DFT results

[r2SCAN] BaAuZn2Al (Imm2): states at the Fermi level per eV per atom of its element (Ba 5d) = 0.88, states at the Fermi level per eV per atom of its element (Au 5d) = 0.072, states at the Fermi level per eV per atom of its element (Zn 3d) = 0.008, states at the Fermi level per eV per atom of its element (Al 3p) = 0.70
[r2SCAN] CaSc2Zn3 (P4/mmm): nearest neighbours (Sc–Zn) = 2.84 Å, nearest neighbours (Ca–Zn) = 3.16 Å